First-principles data

formula; space group; functional; energy of formation [eV/atom]
NaNbSi2O7·3H2O; P1, triclinic; r2SCAN; -2.03